First-principles data

4H-SiC (P6_3mc), defect pair of vanadium replacing Si and a F interstitial defect, 4H polytype, charge +1, spin 1/2, on the quasi-cubic site of Si, about C1 symmetry, nucleus: C with 4 Si at 1.96 to 1.98 Å and 1 V at 2.14 Å, 2.14 Å from the atom with the most spin
functional: r2SCAN on HSE06 geometries
remark: in a test radical the isotropic part was over 25% off the all-electron value
A_iso(¹³C): -1.42 MHz
¹³C anisotropic hyperfine parameter b (A∥ = a + 2b): 4.12 MHz